Calculated properties

At the harmonic transition-state theory on r2SCAN+rVV10//rev-vdW-DF2 level, the step WCl₅* + Si* → WCl₄* + SiCl* on Si-terminated tetragonal WSi₂(112) at a pre-existing Si coverage of 14.5 per nm² (1.24 nm² surface supercell) (remark: the same calculation in rev-vdW-DF2 missed its lab check on clean surfaces' barriers; the barrier may be too high, as the path starts above the reactants' lowest state; the surface itself rearranges; the search may have missed a lower arrangement of the layer; the path may rise further; only an estimate, as no saddle converged; further bonds break past the saddle) shows a log10 of the forward rate constant in s⁻¹ (200 °C, per site at unit coverages) of -10.2, a log10 of the forward rate constant in s⁻¹ (300 °C, per site at unit coverages) of -6.2 and a log10 of the forward rate constant in s⁻¹ (400 °C, per site at unit coverages) of -3.4.
According to harmonic transition-state theory on r2SCAN+rVV10//rev-vdW-DF2, the elementary step CH₃OH* → CH₃O* + H* on CO-covered Rh(211) with 9.4 preadsorbed CO per nm² (1.07 nm² surface supercell) (remark: the same calculation in rev-vdW-DF2 missed its lab check on clean surfaces' barriers; the layer rearranges into a higher form than its reference, and a lower one may exist; the slab's lower magnetic state isn't used) has a log10 of the forward rate constant in s⁻¹ (200 °C) of 4.0, a log10 of the forward rate constant in s⁻¹ (300 °C) of 5.5, a log10 of the forward rate constant in s⁻¹ (400 °C) of 6.5 and a log10 of the backward rate constant in s⁻¹ (300 °C, per site at unit coverages) of 6.9.
At the harmonic transition-state theory on rev-vdW-DF2 level, HCOOH* → COOH* + H* on Ir(111) at a MeCp precoverage of 1.9 nm⁻² (1.61 nm² surface supercell) (remark: this method missed its lab check on clean surfaces' barriers) shows a log10 of the forward rate constant in s⁻¹ (200 °C) of 8.1, a log10 of the forward rate constant in s⁻¹ (300 °C) of 8.7, a log10 of the forward rate constant in s⁻¹ (400 °C) of 9.1 and a log10 of the backward rate constant in s⁻¹ (300 °C, per site at unit coverages) of 1.8.
According to harmonic transition-state theory on RPBE//rev-vdW-DF2, the fragmentation of adsorbed CH₂CCHC into CH₂C and CHC adspecies on Al-terminated Ni₂Al₃(101̄1) has a log10 of the forward rate constant in s⁻¹ (200 °C) of -5.0, a log10 of the forward rate constant in s⁻¹ (300 °C) of -1.8, a log10 of the forward rate constant in s⁻¹ (400 °C) of 0.4 and a log10 of the backward rate constant in s⁻¹ (300 °C, per site at unit coverages) of -0.8.
According to harmonic transition-state theory on optB88-vdW//rev-vdW-DF2, the elementary step (CH₃)₂NNH₂* → N(CH₃)₂* + NH₂* on Ru(0001) at an O precoverage of 9.8 nm⁻² (1.02 nm² surface supercell) (remark: the same calculation in rev-vdW-DF2 missed its lab check on clean surfaces' barriers; may be too fast, as any rise to the separated fragments isn't counted) has a log10 of the forward rate constant in s⁻¹ (200 °C) of 7.6, a log10 of the forward rate constant in s⁻¹ (300 °C) of 8.7 and a log10 of the forward rate constant in s⁻¹ (400 °C) of 9.5.
At the harmonic transition-state theory on r2SCAN+rVV10//rev-vdW-DF2 level, the elementary step CoH(PF₃)₄* → Co(PF₃)₄* + H* on CoSi(100) (Co/Si termination, Si precoverage 12.8 nm⁻²) (1.56 nm² surface supercell) (remark: the same calculation in rev-vdW-DF2 missed its lab check on clean surfaces' barriers; no saddle was found on the path; the slab's lower magnetic state isn't used) shows a log10 of the forward rate constant in s⁻¹ (200 °C) of 6.0, a log10 of the forward rate constant in s⁻¹ (300 °C) of 7.3, a log10 of the forward rate constant in s⁻¹ (400 °C) of 8.3, a log10 of the backward rate constant in s⁻¹ (300 °C, per site at unit coverages) of -1.0 and a log10 of the reaction probability per collision from the gas (300 °C) of -4.3.
According to harmonic transition-state theory on optB88-vdW//rev-vdW-DF2, the reaction MoO2Br2* + B* → MoO2Br* + BBr* on Mo(110) precovered with 23.2 B per nm² (1.12 nm² cell) (remark: the same calculation in rev-vdW-DF2 missed its lab check on clean surfaces' barriers; a ligand has nearly left the adsorbed molecule; may be too fast, as any rise to the separated fragments isn't counted) has a log10 of the forward rate constant in s⁻¹ (200 °C, per site at unit coverages) of 4.3, a log10 of the forward rate constant in s⁻¹ (300 °C, per site at unit coverages) of 5.7 and a log10 of the forward rate constant in s⁻¹ (400 °C, per site at unit coverages) of 6.8.
According to harmonic transition-state theory on r2SCAN+rVV10//rev-vdW-DF2, the decomposition of CH₃CCH₂* into CH₃CCH* and H* over Si/Ti-terminated TiSi₂(131) in the C54 phase (lattice constants ordered a < b < c) (remark: the same calculation in rev-vdW-DF2 missed its lab check on barriers) has a log10 of the forward rate constant in s⁻¹ (200 °C) of 9.2, a log10 of the forward rate constant in s⁻¹ (300 °C) of 9.9, a log10 of the forward rate constant in s⁻¹ (400 °C) of 10.5 and a log10 of the backward rate constant in s⁻¹ (300 °C, per site at unit coverages) of 8.3.
According to harmonic transition-state theory on r2SCAN+rVV10//rev-vdW-DF2, the splitting of surface-bound SiH₃I into surface-bound SiH₂I and one hydrogen adatom on the nickel/silicon-terminated (010) face of NiSi (b the shortest axis, c the longest) (remark: the same calculation in rev-vdW-DF2 missed its lab check on barriers; it probably has a faster way to split) has a log10 of the forward rate constant in s⁻¹ (200 °C) of 12.4, a log10 of the forward rate constant in s⁻¹ (300 °C) of 12.6, a log10 of the forward rate constant in s⁻¹ (400 °C) of 12.7, a log10 of the backward rate constant in s⁻¹ (300 °C, per site at unit coverages) of 7.2 and a log10 of the reaction probability per collision from the gas (300 °C) of 0.0.
At the harmonic transition-state theory on RPBE//rev-vdW-DF2 level, the reaction Al(dmap)* → Al* + dmap* on Al-terminated NiAl(100) (dmap: 1-dimethylamino-2-propoxide) (remark: DFT didn't follow the whole path) shows a log10 of the forward rate constant in s⁻¹ (200 °C) of -0.1, a log10 of the forward rate constant in s⁻¹ (300 °C) of 2.1, a log10 of the forward rate constant in s⁻¹ (400 °C) of 3.7 and a log10 of the backward rate constant in s⁻¹ (300 °C, per site at unit coverages) of 1.7.
At the harmonic transition-state theory on optB88-vdW//rev-vdW-DF2 level, CCHCH₂O* + O* -> CCHCHO* + OH* on Pt (111) (remark: the same calculation in rev-vdW-DF2 missed its lab check on barriers) shows a log10 of the forward rate constant in s⁻¹ (200 °C, per site at unit coverages) of 2.0, a log10 of the forward rate constant in s⁻¹ (300 °C, per site at unit coverages) of 3.9, a log10 of the forward rate constant in s⁻¹ (400 °C, per site at unit coverages) of 5.3 and a log10 of the backward rate constant in s⁻¹ (300 °C, per site at unit coverages) of -1.7.
According to harmonic transition-state theory on RPBE//rev-vdW-DF2, the reaction MoF6* + SiCl3* → MoF5* + SiCl3F* on Si-terminated hexagonal MoSi2(10-11) (remark: the surface itself rearranges; only an estimate, as no saddle converged; further bonds break past the saddle) has a log10 of the forward rate constant in s⁻¹ (200 °C, per site at unit coverages) of -0.3, a log10 of the forward rate constant in s⁻¹ (300 °C, per site at unit coverages) of 1.8, a log10 of the forward rate constant in s⁻¹ (400 °C, per site at unit coverages) of 3.4 and a log10 of the backward rate constant in s⁻¹ (300 °C, per site at unit coverages) of -1.5.
At the harmonic transition-state theory on r2SCAN+rVV10//rev-vdW-DF2 level, the reaction Co(EtCp)2* → Co(EtCp)* + (EtCp)* on Si-terminated CoSi2(111) precovered with 4.7 I per nm² (1.49 nm² surface supercell) (remark: the same calculation in rev-vdW-DF2 missed its lab check on clean surfaces' barriers; includes a transfer of charge that depends on the cell, and is probably overstated; DFT didn't follow the whole path; may be too fast, as any rise to the separated fragments isn't counted) shows a log10 of the forward rate constant in s⁻¹ (200 °C) of -7.7, a log10 of the forward rate constant in s⁻¹ (300 °C) of -3.9 and a log10 of the forward rate constant in s⁻¹ (400 °C) of -1.3.
At the harmonic transition-state theory on optB88-vdW//rev-vdW-DF2 level, F loss from MoF₆* to give MoF₅* and F* on the Si-terminated (110) facet of Mo₃Si already carrying 5.2 I adatoms per nm² (1.35 nm² surface supercell) (remark: the same calculation in rev-vdW-DF2 missed its lab check on clean surfaces' barriers; may be too fast, as any rise to the separated fragments isn't counted) shows a log10 of the forward rate constant in s⁻¹ (200 °C) of 7.9, a log10 of the forward rate constant in s⁻¹ (300 °C) of 8.7 and a log10 of the forward rate constant in s⁻¹ (400 °C) of 9.3.
According to harmonic transition-state theory on RPBE//rev-vdW-DF2, RuH(PF₃)₂* dissociation into RuH(PF₃)* and PF₃* on the Al/Ru-terminated RuAl(110) surface has a log10 of the forward rate constant in s⁻¹ (200 °C) of 9.8, a log10 of the forward rate constant in s⁻¹ (300 °C) of 10.3 and a log10 of the forward rate constant in s⁻¹ (400 °C) of 10.6.
At the harmonic transition-state theory on rev-vdW-DF2 level, the reaction Zr(CH3CH(CH2)CH3)Cp2Cl* → ZrCp2Cl* + CH3CH(CH2)CH3* on Al-terminated D023-ZrAl3(110) (remark: this method missed its lab check on barriers; the saddle is mainly another motion than the bond's breaking) shows a log10 of the forward rate constant in s⁻¹ (200 °C) of 7.2, a log10 of the forward rate constant in s⁻¹ (300 °C) of 8.1, a log10 of the forward rate constant in s⁻¹ (400 °C) of 8.6 and a log10 of the backward rate constant in s⁻¹ (300 °C, per site at unit coverages) of 0.6.
According to harmonic transition-state theory on r2SCAN+rVV10//rev-vdW-DF2, Ti(CH₃)Cl₃* → Ti(CH₃)Cl₂* + Cl* on the Al-terminated Al₃Ti(110) surface with 3.6 CH₃CH(CH₂)CH₃/nm² preadsorbed (1.4 nm² surface supercell) (remark: the same calculation in rev-vdW-DF2 missed its lab check on clean surfaces' barriers; the barrier may be too high, as the path starts above the reactants' lowest state; DFT didn't follow the whole path; may be too fast, as any rise to the separated fragments isn't counted) has a log10 of the forward rate constant in s⁻¹ (200 °C) of 0.7, a log10 of the forward rate constant in s⁻¹ (300 °C) of 2.6, a log10 of the forward rate constant in s⁻¹ (400 °C) of 3.9 and a log10 of the reaction probability per collision from the gas (300 °C, if the layer doesn't block it) of -9.2.
At the harmonic transition-state theory on rev-vdW-DF2 level, the reaction SiH(CH3)3* → SiH(CH3)2* + CH3* on Cu(111) (remark: this method missed its lab check on barriers; a lower path, on which other bonds change too, may exist; only an estimate, as no saddle converged) shows a log10 of the forward rate constant in s⁻¹ (200 °C) of -0.5, a log10 of the forward rate constant in s⁻¹ (300 °C) of 1.5, a log10 of the forward rate constant in s⁻¹ (400 °C) of 3.0, a log10 of the backward rate constant in s⁻¹ (300 °C, per site at unit coverages) of 6.7 and a log10 of the reaction probability per collision from the gas (300 °C) of -9.4.
At the harmonic transition-state theory on r2SCAN+rVV10//rev-vdW-DF2 level, CH₄* scission to CH₃* + H* on Al-terminated Al₃Ta (110) precovered by 8.6 CH₃ nm⁻² (1.4 nm² surface supercell) (remark: the same calculation in rev-vdW-DF2 missed its lab check on clean surfaces' barriers; the layer has a lower arrangement that the search missed; the layer rearranges into a higher form than its reference, and a lower one may exist) shows a log10 of the forward rate constant in s⁻¹ (200 °C) of -15.2, a log10 of the forward rate constant in s⁻¹ (300 °C) of -10.9, a log10 of the forward rate constant in s⁻¹ (400 °C) of -7.8 and a log10 of the reaction probability per collision from the gas (300 °C, if the layer doesn't block it) of -22.3.
According to harmonic transition-state theory on optB88-vdW//rev-vdW-DF2, CH₃CCH₃* → CH₃CCH₂* + H* on Al/Cu-terminated η2-CuAl(001) (axes b < c < a) (remark: the same calculation in rev-vdW-DF2 missed its lab check on barriers) has a log10 of the forward rate constant in s⁻¹ (200 °C) of 3.9, a log10 of the forward rate constant in s⁻¹ (300 °C) of 5.7, a log10 of the forward rate constant in s⁻¹ (400 °C) of 6.9 and a log10 of the backward rate constant in s⁻¹ (300 °C, per site at unit coverages) of 5.5.
At the harmonic transition-state theory on r2SCAN+rVV10//rev-vdW-DF2 level, the reaction Hf(HN(CH3)2)(N(CH3)2)Cp(NH)* → Hf(N(CH3)2)Cp(NH)* + HN(CH3)2* on Hf/N-terminated HfN(100) (remark: the same calculation in rev-vdW-DF2 missed its lab check on barriers) shows a log10 of the forward rate constant in s⁻¹ (200 °C) of 11.1, a log10 of the forward rate constant in s⁻¹ (300 °C) of 11.5, a log10 of the forward rate constant in s⁻¹ (400 °C) of 11.8 and a log10 of the backward rate constant in s⁻¹ (300 °C, per site at unit coverages) of 1.3.
According to harmonic transition-state theory on optB88-vdW//rev-vdW-DF2, the surface step dmap* + CH₃CH₂OH* → Hdmap* + CH₃CH₂O* over the (111) facet of Ni (Hdmap: 1-dimethylamino-2-propanol, dmap: 1-dimethylamino-2-propoxide) (remark: the same calculation in rev-vdW-DF2 missed its lab check on barriers; the saddle has no imaginary mode on a rigid slab) has a log10 of the forward rate constant in s⁻¹ (200 °C, per site at unit coverages) of 8.1, a log10 of the forward rate constant in s⁻¹ (300 °C, per site at unit coverages) of 8.7, a log10 of the forward rate constant in s⁻¹ (400 °C, per site at unit coverages) of 9.1 and a log10 of the backward rate constant in s⁻¹ (300 °C, per site at unit coverages) of 10.1.
According to harmonic transition-state theory on RPBE//rev-vdW-DF2, the reaction SiCl2* → SiCl* + Cl* on Sc/Si-terminated ScSi(010) (axes c < a < b) (remark: the saddle is mainly another motion than the bond's breaking) has a log10 of the forward rate constant in s⁻¹ (200 °C) of 12.6, a log10 of the forward rate constant in s⁻¹ (300 °C) of 12.6 and a log10 of the forward rate constant in s⁻¹ (400 °C) of 12.6.